{"formula": "BaSb2Te4", "case": "freestanding sheet", "xc": "GGA-PBE", "electron affinity [eV]": 4.58}
{"formula": "indium gallium sulfide (In3GaS4)", "case": "freestanding sheet", "xc": "HSE06@PBE", "remark": "doubtful", "electron affinity [eV]": 4.16}